With LDA, we obtain for Ga2AgCuO4 (space group P2/m) an energy of mixing from CuGaO2 and AgGaO2 in the R-3m structure of 15.02 meV/atom.